Calculated properties

Q: What does PBEsol give for tetragonal CdSn₄Se₅ (I4/m)?
A: The lowest ω_opt(Γ) (< 0 if imaginary) is 17.71 cm⁻¹.

Task: estimate the r2SCAN result for a (100)-oriented surface of CrB-type LaGa (film 6.7 angstroms in thickness).
Answer: nearest-neighbor distance averaged over all atoms 2.859 angstrom, film thickness t from the outermost nuclear positions 4.371 angstrom and shortest interatomic distance 2.543 angstrom

Q: What does r2SCAN+rVV10 give for Zr₃AlC₂ MAX phase (P6₃/mmc)?
A: The density of states within about 0.4 eV of the Fermi energy is 0.270 states/eV per atom.

Q: What does PBEsol give for a Bi_Sc center in NiAs-type ScTe (substituted fraction x = 1/18)?
A: The ΔE_sub is 3.4 eV.

Task: estimate the PBEsol result for a Mg_Ag center in hexagonal Co₂AgAl (P6̄m2) (substituted fraction x = 1/9).
Answer: unit-cell edge length a 2.668 angstrom, length of lattice vector c 8.196 angstrom, average distance from the dopant site to its 12 nearest neighbors 2.692 angstrom and volume change per atom -0.358 %

Task: estimate the MACE-MPA-0 (machine-learned potential) result for a neutral Vac_Zr center (site 2 of 3) in rhombohedral Zr₆CrN₇ (R3̄m) (pure-element reservoirs, 42-atom supercell).
Answer: defect formation enthalpy ΔH_f 3.0 eV

Q: What does HISS+SOC give for a (110)-oriented surface of cubic NaLi₂Sb (Fm3̄m) (film 12.0 angstroms in thickness)?
A: The theoretical direct band gap is 1.294 eV.

Task: estimate the r2SCAN result for a P_S center (5-fold site) in triclinic In₃S₄ (P1̄) (substituted fraction x = 1/20).
Answer: ΔE_sub 0.7 eV